Simulation summary

## 4H-SiC(0001), with one H on each top Si atom, after adsorbing 6.1 O per nm², A = 0.98 nm² per surface cell
r2SCAN+rVV10 results
remark: a rebuilt layer, which a real surface needn't reach; from a provisional projection; on the hexagonally stacked one of this polytype's two terraces; this coverage is unstable against its neighbours, or a lower structure was missed
mean O-Si ICOHP (added O bonded to 2 Si, with at least one of those over 0.6 Å above it): -8.88 eV
mean O-Si bond order ICOBI (added O bonded to 2 Si, with at least one of those over 0.6 Å above it): 0.74

## a rearranged form of bare β-Si3N4(0001), after replacing 2 N by 3 O at 4.0 places per nm², 1.50 nm² cell
r2SCAN+rVV10 results
remark: a rebuilt layer, which a real surface needn't reach; from a provisional projection
mean O-Si ICOHP (added O bonded to 2 Si): -8.69 eV
mean O-Si bond order ICOBI (added O bonded to 2 Si): 0.76